First-principles data

Q: What does HSE give for hydrogen in an interstitial position in tin(IV) sulfite [P21/c, no. 14]?
A: The transition level above valence band (+1/-1) is 3.04 eV and the transition level below conduction band (+1/-1) is 1.34 eV.

Task: estimate the r2SCAN with HSE06 band edges result for a missing oxygen atom in high-temperature La2WO6 (site 2a at 0 0.01 0.54, in the growth that favours it most) (remark: further charges may be stable).
Answer: formation energy with Fermi level in mid gap -1.76 eV

Q: What does HSE give for Tm on Ga's site in Ga7BN8 [Cm] (site 4b at 0.34 0.24 0.17) (remark: further charges may be stable; 4f levels left out)?
A: The transition level above valence band (+2/0) is 0.38 eV and the transition level below conduction band (+2/0) is 3.05 eV.

Q: What does HSE give for the (001) surface plane of beryllium diphosphide [C2/c, no. 15] (terminated by BeP over 2 P, from the bulk band edges)?
A: The ionization potential is 5.29 eV.

Task: estimate the HSE result for the (20-1) surface plane of Cu2ZnGeTeS3 [Cm, no. 8] (terminated by Zn over 2 S, from the bulk band edges).
Answer: ionization potential 5.94 eV

Task: estimate the r²SCAN result for Ge/Sr site exchange in strontium orthogermanate [P21/c, no. 14] (charge: 0).
Answer: energy to exchange two nearby atoms 6.25 eV

Q: What does r²SCAN give for the (103) surface plane of Sr3In2O6 [I4/mmm, no. 139] (terminated by Sr over 2 O, from the bulk band edges)?
A: The ionization potential is 3.42 eV.

Task: estimate the r2SCAN+U result for the (110) surface of Ni2Te3O8 [C2/c] (ending in O over Ni).
Answer: outer atoms move out from slab middle (O) 0.02 Å

Q: What does r2SCAN with HSE06 band edges give for a missing gallium atom in ordered Ga0.5Al1.5O3 [P-1, no. 2] (remark: further charges may be stable)?
A: The emission width at 300 K (hole capture at charge -3) is 0.57 eV.

Q: What does r2SCAN+U give for the random-alloy phase of Co0.75Ni0.25TiO3 [R-3, no. 148]?
A: The mean nearest neighbour distances (Ni–O) is 2.09 Å and the mean nearest neighbour distances (Co–O) is 2.11 Å.

Q: What does r2SCAN+rVV10 with HSE06 band edges give for bromine replacing selenium in Sc2TeSe2 [Immm, no. 71] (in the growth that favours it most)?
A: The formation energy with Fermi level at valence band top (charge +1) is -0.64 eV and the formation energy with Fermi level at valence band top (charge 0) is 0.69 eV.

Q: What does r2SCAN with HSE06 band edges give for Cu vacancy in CuZn2AlSe4 [I-42m] (in the growth that favours it most)?
A: The formation energy with Fermi level in mid gap is -0.13 eV.